According to GGA-PBEsol, a slab cut parallel to the (010) plane of CoPtGe (ca. 9 Å thick, in the ordered crystal's own setting) has a work function φ of 5.02 eV. According to GGA-PBEsol, Mg_Cu in CuNa5O2S (P4/mmm) (sublattice concentration 1/4) has a theoretical largest gap near E_F of 0.758 eV and a theoretical energy of the lowest unoccupied state relative to the highest occupied state of 0.000 eV.